Calculations on Co on Si's site in 3C-SiC in F-43m (3C polytype, charge -1, spin 2, about D2d symmetry, nucleus: Si with 4 C at 1.88 to 1.89 Å, 6.16 Å from the atom with the most spin, mean of 4 alike) with r2SCAN on HSE06 geometries yield a Voronoi spin population of the atom of 0.003 electrons.